Computed values

When HfFeSe [F-43m] (+2.4% strain along [111], no Poisson relaxation) is calculated with PET-OMAD-S (machine-learned potential), the strain-induced change in total energy is 5.530 meV/atom and the applied uniaxial stress (σ > 0 for tension) is 4.613 GPa. When YRe2SiC [Cmcm] (uniaxial [100] strain of +0.75%) is calculated with PET-OMat-S (machine-learned potential), the strain-induced change in total energy is 0.452 meV/atom and the applied uniaxial stress (σ > 0 for tension) is 1.335 GPa. We ran SevenNet-l3i5 (machine-learned potential) on a two-dimensional structure of chromium(III) chloride (under an in-plane biaxial strain of -1.5%) and found that its strain-induced change in total energy is 2.820 meV/atom and its mean in-plane stress (σxx + σyy)/2 (negative in compression) is -0.773 N/m. We ran DFT-PBE on potassium sodium niobate [R3m] (shear strain of +1.2% between the [0001] and [1-100] directions) and found that its strain-induced change in total energy is 0.071 meV/atom and its shear stress τ is 0.176 GPa. We ran SevenNet-0 (machine-learned potential) on Ga8P3As2Sb3 [Pm] ((100)-plane biaxial strain: +1.2%) and found that its strain-induced change in total energy is 1.979 meV/atom and its mean in-plane stress (negative in compression) is 1.067 GPa. When silica [Cc] (uniaxial [010] strain of +2%) is calculated with PET-OMat-S (machine-learned potential), the strain-induced change in total energy is 0.662 meV/atom and the applied uniaxial stress (σ > 0 for tension) is 0.646 GPa. When HfTi5N6 [P-1] (+2.4% biaxial strain in the (100) plane) is calculated with MACE-MPA-0 (machine-learned potential), the strain-induced change in total energy is 18.66 meV/atom and the mean in-plane stress (negative in compression) is 11.78 GPa. When orthorhombic perovskite barium metaplumbate ((001)-plane biaxial strain: +0.8%) is calculated with DFT-PBE, the strain-induced change in total energy is 0.951 meV/atom and the mean in-plane stress (negative in compression) is 1.341 GPa. We ran DFT-PBEsol on In2GaP3 [Imm2] (shear strain of +6.75% between the [010] and [001] directions) and found that its strain-induced change in total energy is 16.52 meV/atom and its shear stress τ is 3.329 GPa. When cesium nickel chloride [P63/mmc] (uniaxial [0001] strain of +1.2%) is calculated with MACE-MPA-0+D3(BJ) (machine-learned potential), the strain-induced change in total energy is 0.599 meV/atom and the applied uniaxial stress (σ > 0 for tension) is 0.599 GPa. When δ-tungsten mononitride ((0001)-plane biaxial strain: +2%) is calculated with PET-MAD-S 1.6 (machine-learned potential), the strain-induced change in total energy is 12.48 meV/atom and the mean in-plane stress (negative in compression) is 9.481 GPa. We ran DFT-PBE on MgZn3SnO6 [R3m] (uniaxial [1-100] strain of -0.5%) and found that its strain-induced change in total energy is 0.127 meV/atom and its applied uniaxial stress (σ > 0 for tension) is -0.594 GPa. When Zr2S3Te [Pmn21] (-3% biaxial strain in the (010) plane) is calculated with DFT (LDA), the strain-induced change in total energy is 21.32 meV/atom and the mean in-plane stress (negative in compression) is -4.984 GPa. We ran GFN1-xTB (tight binding) on In6N5P [P3m1] (ε_biax = +1.6% in the (0001) plane, all other strains zero) and found that its strain-induced change in total energy is 4.504 meV/atom and its mean in-plane stress (negative in compression) is 2.325 GPa. When TaNbO5 [Pmc21] ((001)-plane biaxial strain: -0.75%) is calculated with DFT-r2SCAN, the strain-induced change in total energy is 1.087 meV/atom and the mean in-plane stress (negative in compression) is -0.631 GPa. We ran DFT-PBEsol on Ge5SSe2Te2 [Cm] ((001)-plane biaxial strain: -4.5%) and found that its strain-induced change in total energy is 21.00 meV/atom and its mean in-plane stress (negative in compression) is -3.445 GPa. When WGeSi [Cmcm] ((010)-plane biaxial strain: +2%) is calculated with PET-OMAD-S (machine-learned potential), the strain-induced change in total energy is 14.99 meV/atom and the mean in-plane stress (negative in compression) is 8.198 GPa. When cubic SrF2 [Fm-3m] (+0.5% biaxial strain in the (110) plane) is calculated with DFT-PBEsol, the strain-induced change in total energy is 0.305 meV/atom and the mean in-plane stress (negative in compression) is 0.612 GPa. When MoGaAs [I4mm] (-0.8% biaxial strain in the (110) plane) is calculated with PET-OMAD-S (machine-learned potential), the strain-induced change in total energy is 2.485 meV/atom and the mean in-plane stress (negative in compression) is -3.363 GPa. When cubic indium nitride ((111)-plane biaxial strain: +2%) is calculated with DFT-r2SCAN, the strain-induced change in total energy is 10.20 meV/atom and the mean in-plane stress (negative in compression) is 5.296 GPa. We ran revPBE on WMoSi4 [P2] ((001)-plane biaxial strain: +3%) (remark: doubtful: it includes the strain energy of another functional's geometry) and found that its strain-induced change in total energy is 7.519 meV/atom. When a two-dimensional structure of gallium selenide (in-plane uniaxial ε = -1.5%, ⊥ shortest lattice translation) is calculated with PBE+D3, the strain-induced change in total energy is 1.594 meV/atom and the σ2D (uniaxial, tensile positive) is -1.097 N/m. When w-boron nitride [P63mc] (+3% strain along [11-20], no Poisson relaxation) is calculated with PET-OMAD-S (machine-learned potential), the strain-induced change in total energy is 13.74 meV/atom and the applied uniaxial stress (σ > 0 for tension) is 24.05 GPa. When delafossite CuRhO2 [R-3m] (+1.2% biaxial strain in the (0001) plane) is calculated with PET-OMAD-S (machine-learned potential), the strain-induced change in total energy is 1.818 meV/atom and the mean in-plane stress (negative in compression) is 2.066 GPa.